Calculations on GaN(10-10) with 4.1 × 10¹⁴ NH2 cm⁻² replaced by Br, starting from one NH2 per top Ga and one H per top N (periodic surface cell, 0.99 nm² in area) with r2SCAN+rVV10 yield a valence-band maximum (VBM) of the upper half-slab on the absolute vacuum scale of -6.08 eV and a conduction band edge of the slab's upper half on the absolute (vacuum) scale of -3.34 eV.

Calculations on initially bare β-Si3N4(10-10), after replacing 4.5 N per nm² by 3 Br each (1.32 nm² cell) with r2SCAN+rVV10 (remark: a rebuilt layer, which a real surface needn't reach) yield a valence-band maximum (VBM) of the upper half-slab on the absolute vacuum scale of -6.50 eV and a conduction band edge of the slab's upper half on the absolute (vacuum) scale of -2.52 eV.

With HSE06//r2SCAN+rVV10, we obtain for Ge(100)-(2×1), with one H on each dimer atom, after replacing 6.3 H per nm² by Br (1.28 nm² cell) (remark: r2SCAN+rVV10 missed its lab check on level shifts) a valence-band maximum (VBM) of the upper half-slab on the absolute vacuum scale of -6.28 eV and a conduction band edge of the slab's upper half on the absolute (vacuum) scale of -4.58 eV.

With r2SCAN+rVV10, we obtain for α-quartz SiO2(10-10) with 7.6 vicinal silanols per nm² (periodic surface cell, 1.31 nm² in area) a valence-band maximum (VBM) of the upper half-slab on the absolute vacuum scale of -8.49 eV and a conduction band edge of the slab's upper half on the absolute (vacuum) scale of -2.05 eV.